Simulation summary

KNb12C8Se8 (P3m1, #156) was studied in DFT (r2SCAN), where its incompressibility equals 54 GPa.

Within DFT (r2SCAN), Mn4SiSb2 (I4/mcm, #140) is found to have an incompressibility of 50 GPa.

PdBi (P6_3/mmc, #194) was studied in r²SCAN+rVV10, where its incompressibility equals 106 GPa.

NiPSe (P2_13, #198) was studied in DFT (r2SCAN), where its incompressibility equals 118 GPa.

Fe2TaSi (Fm-3m) was studied in DFT (r2SCAN), where its incompressibility equals 222 GPa.

Within DFT (r2SCAN), CrFePt2 (I4/mmm) is found to have an incompressibility of 195 GPa.

SmNi4In (F-43m) was studied in DFT (r2SCAN), where its incompressibility equals 143 GPa.

NdSmGa2O6 (P2_1/m, #11) was studied in DFT (r2SCAN), where its incompressibility equals 190 GPa.